Computed values

Compound & Symmetry & Functional & Bulk modulus K [GPa] \\
\hline
Dy2Cu12Ga5 & R-3m & r²SCAN & 124 \\